Calculated properties

Mo(CO)6 adsorbed on Mo(321) precovered with 10.8 NH per nm², 1.67 nm² cell by optB88-vdW//rev-vdW-DF2 (remark: the same calculation in rev-vdW-DF2 missed its lab check on clean surfaces) → adsorbate binding energy (negative = attractive) -0.61 eV
H2O adsorbate on Ir(111) precovered with ethylcyclopentadienyl at an areal density of 1.9 nm⁻², surface cell area 1.61 nm² by rev-vdW-DF2 (remark: this method missed its lab check on clean surfaces) → adsorbate binding energy (negative = attractive) -0.49 eV
CH3 on Rh(211) with 2.8 preadsorbed CH2CHCH2 per nm², surface cell area 1.07 nm² by r²SCAN+rVV10//rev-vdW-DF2 (remark: the same calculation in rev-vdW-DF2 missed its lab check on clean surfaces; the slab's lower magnetic state isn't used) → adsorbate binding energy (negative = attractive) -1.99 eV, ΔΔE_ads vs. clean surface (positive = weaker binding) 0.41 eV
enol tautomer of acetylacetone adsorbed on bare Ru(10-10), not dissociated, surface concentration 1.09E14 cm-2 by rev-vdW-DF2 (remark: the same calculation in r2SCAN+rVV10 missed its lab check) → electronic adsorption energy ΔE_ads, exothermic negative -2.17 eV